Computed values

With r2SCAN meta-GGA, we obtain for SnPbCd2Zn4Te8 (Pm) (-2.4% biaxial strain in the (010) plane) a longest Te–neighbour distance in the first coordination sphere of 3.014 Å and an out-of-plane strain normal to (010) of 1.939 %.
Calculations on MoTeO6 (Pmn21) (+2% biaxial strain in the (010) plane) with rev-vdW-DF2 yield a longest Te–neighbour distance in the first coordination sphere of 2.026 Å and an out-of-plane strain normal to (010) of -2.183 %.